* ScInAlN₃ (P3m1, no. 156): GGA-PBEsol static εr 33.8